Simulation summary

monoclinic zirconium oxide in P2_1/c, no. 14, O_i, net spin 1 μB at charge +1 and 0 μB at charge 0 by HSE (remark: one charge is never the lowest (negative U); from an extrapolated curve; such values missed their lab check) → relaxation energy (charge +1, from the geometry of charge 0) 1.31 eV
tetragonal strontium titanium oxide in I4/mcm, no. 140, vanadium substituting for titanium, net spin 1 μB at charge 0 and 2 μB at charge -1 by HSE (remark: depends on the cell's size; may include a distortion of the host itself; such values missed their lab check) → relaxation energy (charge 0, from the geometry of charge -1) 1.08 eV, Huang Rhys factor (charge 0, from the geometry of charge -1) 21, effective phonon energy (charge 0, along the 0/-1 configuration coordinate) 44 meV, relaxation energy (charge -1, from the geometry of charge 0) 1.06 eV, Huang Rhys factor (charge -1, from the geometry of charge 0) 23, effective phonon energy (charge -1, along the 0/-1 configuration coordinate) 38 meV
Si (elemental silicon), vanadium interstitial defect adjacent to a substitutional gold impurity, net spin 1 μB at charge +1 and 2 μB at charge 0 by HISS (remark: may be a broken-symmetry spin state; such values missed their lab check) → relaxation energy (charge +1, from the geometry of charge 0) 0.13 eV, Huang Rhys factor (charge +1, from the geometry of charge 0) 7.4, effective phonon energy (charge +1, along the +1/0 configuration coordinate) 18 meV, relaxation energy (charge 0, from the geometry of charge +1) 0.11 eV, Huang Rhys factor (charge 0, from the geometry of charge +1) 6.3, effective phonon energy (charge 0, along the +1/0 configuration coordinate) 18 meV
4H-carborundum, V_C-P_Si associate, on the quasi-cubic site of C and the quasi-cubic site of Si, net spin 0 μB at charge +1 and 1 μB at charge 0, in a metastable form at charge +1 by HISS (remark: such values missed their lab check) → relaxation energy (charge +1, from the geometry of charge 0) 0.59 eV, Huang Rhys factor (charge +1, from the geometry of charge 0) 14, effective phonon energy (charge +1, along the +1/0 configuration coordinate) 37 meV, relaxation energy (charge 0, from the geometry of charge +1) 0.58 eV, Huang Rhys factor (charge 0, from the geometry of charge +1) 13, effective phonon energy (charge 0, along the +1/0 configuration coordinate) 40 meV
alpha-quartz silicon(IV) oxide, H_i-Sn_Si associate, net spin 1 μB at charge 0 and 0 μB at charge -1 by r²SCAN (remark: it has rearranged away from the named sites; such values missed their lab check) → relaxation energy (charge 0, from the geometry of charge -1) 1.38 eV, Huang Rhys factor (charge 0, from the geometry of charge -1) 45, effective phonon energy (charge 0, along the 0/-1 configuration coordinate) 25 meV, relaxation energy (charge -1, from the geometry of charge 0) 1.76 eV, Huang Rhys factor (charge -1, from the geometry of charge 0) 57, effective phonon energy (charge -1, along the 0/-1 configuration coordinate) 26 meV
GaAs (gallium monoarsenide), V_As-Be_Ga associate, net spin 1 μB at charge +1 and 0 μB at charge 0, in a metastable form at charge +1 and 0 by HSE (remark: one charge is never the lowest (negative U); such values missed their lab check) → relaxation energy (charge 0, from the geometry of charge +1) 0.77 eV
InGaZnO4 (indium gallium zinc oxide) in P2/m, no. 10, O_i-Al_Zn associate, with its cations ordered, net spin 0 μB at charge +1 and 1 μB at charge 0, in a metastable form at charge +1 by HSE (remark: a lower electronic state was found; one charge is never the lowest (negative U); from an extrapolated curve; such values missed their lab check) → relaxation energy (charge 0, from the geometry of charge +1) 3.88 eV
cubic diamond (carbon), O_C, net spin 0 μB at charge +2 and 1 μB at charge +1 by r²SCAN (remark: one charge would lose its carrier to a band; such values missed their lab check) → relaxation energy (charge +2, from the geometry of charge +1) 0.35 eV, Huang Rhys factor (charge +2, from the geometry of charge +1) 8.9, effective phonon energy (charge +2, along the +2/+1 configuration coordinate) 39 meV, relaxation energy (charge +1, from the geometry of charge +2) 0.58 eV, Huang Rhys factor (charge +1, from the geometry of charge +2) 7.5, effective phonon energy (charge +1, along the +2/+1 configuration coordinate) 76 meV
theta-aluminium oxide, V_Al, on the Al site with 4 O neighbours at a mean 1.77 Å, net spin 2 μB at charge -1 and 1 μB at charge -2, in a metastable form at charge -1 by r²SCAN (remark: from an extrapolated curve; such values missed their lab check) → relaxation energy (charge -1, from the geometry of charge -2) 0.71 eV, Huang Rhys factor (charge -1, from the geometry of charge -2) 11
GaP (gallium monophosphide), Cl_P, net spin 0 μB at charge +2 and 1 μB at charge +1 by HSE (remark: one charge is never the lowest (negative U); such values missed their lab check) → relaxation energy (charge +2, from the geometry of charge +1) 0.06 eV, Huang Rhys factor (charge +2, from the geometry of charge +1) 1.9, effective phonon energy (charge +2, along the +2/+1 configuration coordinate) 23 meV, relaxation energy (charge +1, from the geometry of charge +2) 0.05 eV, Huang Rhys factor (charge +1, from the geometry of charge +2) 1.8, effective phonon energy (charge +1, along the +2/+1 configuration coordinate) 22 meV
wurtzite AlN in P63mc, Mn on Al's site, net spin 2 μB at charge +2 and 3 μB at charge +1 by r²SCAN (remark: such values missed their lab check) → relaxation energy (charge +2, from the geometry of charge +1) 0.72 eV, Huang Rhys factor (charge +2, from the geometry of charge +1) 9.8, effective phonon energy (charge +2, along the +2/+1 configuration coordinate) 64 meV, relaxation energy (charge +1, from the geometry of charge +2) 0.81 eV, Huang Rhys factor (charge +1, from the geometry of charge +2) 11, effective phonon energy (charge +1, along the +2/+1 configuration coordinate) 65 meV
HfSiO4 in I41/amd, Zn on Hf's site, net spin 1 μB at charge +1 and 0 μB at charge 0 by HSE (remark: the same atoms are lower as another defect; from an extrapolated curve; such values missed their lab check) → relaxation energy (charge +1, from the geometry of charge 0) 1.17 eV, Huang Rhys factor (charge +1, from the geometry of charge 0) 36
ZnO (zinc monoxide), Sb_Zn, net spin 0 μB at charge +3 and 1 μB at charge +2, in a metastable form at charge +2 by DD-r2SCAN (remark: one charge is never the lowest (negative U); from an extrapolated curve; such values missed their lab check) → relaxation energy (charge +2, from the geometry of charge +3) 0.76 eV, Huang Rhys factor (charge +2, from the geometry of charge +3) 17
monoclinic hafnium dioxide, La_Hf-C_O associate, on the O site with 4 Hf neighbours at a mean 2.20 Å, net spin 0 μB at charge -1 and 1 μB at charge -2, in a metastable form at charge -2 by DD-r2SCAN (remark: a lower electronic state was found; from an extrapolated curve; such values missed their lab check) → relaxation energy (charge -2, from the geometry of charge -1) 2.90 eV, Huang Rhys factor (charge -2, from the geometry of charge -1) 97
zinc-blende AlAs in F-43m, vacancy of Al, net spin 1 μB at charge -2 and 0 μB at charge -3 by HISS (remark: such values missed their lab check) → relaxation energy (charge -2, from the geometry of charge -3) 0.35 eV, Huang Rhys factor (charge -2, from the geometry of charge -3) 20, effective phonon energy (charge -2, along the -2/-3 configuration coordinate) 16 meV, relaxation energy (charge -3, from the geometry of charge -2) 0.40 eV, Huang Rhys factor (charge -3, from the geometry of charge -2) 24, effective phonon energy (charge -3, along the -2/-3 configuration coordinate) 16 meV
cubic indium sesquioxide, Se_O, net spin 1 μB at charge +5 and 0 μB at charge +4 by HISS (remark: it has rearranged away from the named sites; one charge is never the lowest (negative U); an unsure charge correction; such values missed their lab check) → relaxation energy (charge +5, from the geometry of charge +4) 1.06 eV, Huang Rhys factor (charge +5, from the geometry of charge +4) 43, effective phonon energy (charge +5, along the +5/+4 configuration coordinate) 21 meV, relaxation energy (charge +4, from the geometry of charge +5) 1.13 eV, Huang Rhys factor (charge +4, from the geometry of charge +5) 48, effective phonon energy (charge +4, along the +5/+4 configuration coordinate) 20 meV